First-principles data

| Crystal | Symmetry | Case | Method | Remark | Result |
|---|---|---|---|---|---|
| WMo2SSe5 | Cm | - | DFT-LDA | - | mh* (harmonic average over directions) 0.916 m0 |
| Pd5Se4 | P2_1/c | - | r2SCAN meta-GGA | - | density of states N(E) averaged over approximately EF ± 0.4 eV 0.435 states/eV per atom |
| ZrTi7C4 | Pm | - | HSE06 hybrid DFT | - | density of states N(E) averaged over approximately EF ± 0.4 eV 0.477 states/eV per atom |
| GaAlS3 | - | neutral sulfur vacancy (V_S) (next to 2 Al and 1 Ga) in a sheet, 20-site supercell, all Δμ = 0 relative to the elemental phases | r2SCAN meta-GGA | - | formation enthalpy 2.79 eV |
| TaTiMoPt | I4/mmm | - | PET-OMAD-S (machine-learned potential) | - | aggregate shear-wave velocity VS 2.337 km/s; Debye temperature from elastic constants 311.0 K |
| Zr3Co2PtAl3 | P-62m | rhodium atom occupying a cobalt lattice site (Rh_Co), site fraction 1/6 | r2SCAN meta-GGA | - | substitution energy E_sub -1.26 eV |
| pyrite-type FeTe2 | Pa-3 | (001) surface, 15.4 Å film | DFT (PBEsol) | - | E_vac − E_CBM 4.63 eV |
| Ba2NF (10-10) | R-3m | 10.2 Å thick | PBEsol+D3(BJ) | - | work function φ 1.91 eV |
| La3Co2Si2N3 | I4/mmm | - | DFT (PBEsol) | - | V/N 15.4 Å^3/atom |
| Fe4NiAl5 | P4/mmm | Ag substituting for Ni, 1 in 4 | r2SCAN meta-GGA | doubtful | substitution energy E_sub -0.12 eV |
| LaSi | - | (001)-oriented film, thickness: approx. 12 Å | DFT (PBEsol) | - | work function φ 3.20 eV |
| GaSb | - | (100)-oriented film, approximately 14 Å thick, with As on the outermost Sb sites | HSE06 hybrid DFT | - | theoretical bandgap 0.00 eV |
| Cd2HgSeTe2 | Cmc21 | (010) surface, 11.7 Å film | PET-OMat-S (machine-learned potential) | - | surface energy 0.14 J/m2 |
| Pb4Se3Te | I4/mmm | neutral Pb-on-Se antisite (site 2 of 2), 40-atom cell | r2SCAN meta-GGA | - | mean outward displacement of first-shell atoms from the defect site 0.072 Å; largest displacement of a host atom 0.111 Å |
| MoAlN2 | P3m1 | C substituting for N (next to 3 Al and 1 Mo), 25% C | DFT-LDA | - | density of states N(E) averaged over approximately EF ± 0.4 eV 0.444 states/eV per atom |
| BaPdN | P4_2/mmc | neutral nitrogen vacancy (V_N), 24-site supercell, all Δμ = 0 relative to the elemental phases | PET-OMAD-S (machine-learned potential) | - | formation enthalpy 1.44 eV |
| MoB | C2/c | ruthenium atom occupying a molybdenum lattice site (Ru_Mo), site fraction 1/14 | AM05 | doubtful: it includes the strain energy of another functional's geometry | substitution energy E_sub 0.94 eV |
| Cu2ZnGeS2Te2 | C2 | bromine atom occupying a sulfur lattice site (Br_S), site fraction 1/8 | HSE06 hybrid DFT | - | theoretical width of the largest electronic gap close to EF 0.419 eV; theoretical E_LUMO − E_HOMO 0.419 eV; total spin magnetic moment of the cell 1 μ_B; highest spin moment of any atom 0.171 μ_B |
| Pb4AsI5 | C2/m | - | HISS+SOC | - | electron effective mass 0.13 m0 |
| LaRh2P2 | P4/nmm | - | r2SCAN meta-GGA | - | density of states N(E) averaged over approximately EF ± 0.4 eV 0.503 states/eV per atom |
| V3Zn2N (001) | P4_132 | 8.1 Å thick | PET-OMAD-S (machine-learned potential) | - | surface energy 2.74 J/m2 |
| Nb2Fe3Al | P6_3/mmc | - | MS1 | doubtful: it includes the strain energy of another functional's geometry | formation energy per atom -0.27 eV atom⁻¹ |
| Ca3Mg7Ag4 | C2/m | neutral interstitial magnesium (Mg_i), simulation box of 42 atoms | r²SCAN+SOC | - | density of states N(E) averaged over approximately EF ± 0.4 eV 0.493 states/eV per atom |
| Pd4Ni4Sn3Ge | Cm | - | MACE-MPA-0 (machine-learned potential) | - | formation energy per atom -0.35 eV atom⁻¹ |